Computed values

Task: estimate the transition-state theory on rev-vdW-DF2//r²SCAN+rVV10 result for RuO4 adsorbed on a full inhibitor layer of HCOOH (bound by HCOOH + OH* → CHO2* + H2O; 1.4 per nm²), less one molecule per cell, on SiOCH, modeled as methylated amorphous SiO2 with 2.8 Si-CH3 and 1.4 OH per nm² (in-plane cell area 1.45 nm², pressure of the gas 10 Pa) (remark: not checked against measurements; one patch of a glass that a learned potential made; the slab may have a lower form; with estimated vibrations).
Answer: log10 θ_mol,eq (fractional, non-reactive) at 250 °C -8.1

Q: What does transition-state theory on ωB97M-V//r²SCAN+rVV10 give for tricarbonyl(trimethylenemethane)ruthenium adsorbed on a full inhibitor layer of 2,2,6,6-tetramethyl-3,5-heptanedione (enol) (bound by Hthd + NH2* → C11H19O2* + NH3; 1.7 per nm²) on amorphous Si3N4 with 4.3 NH2 and 4.3 NH per 100 Å² of surface (in-plane cell area 1.16 nm², pressure of the gas 10 Pa) (remark: not checked against measurements; one patch of a glass that a learned potential made; the slab has a lower form; with estimated vibrations)?
A: The log10 θ_mol,eq (fractional, non-reactive) at 250 °C is -8.8.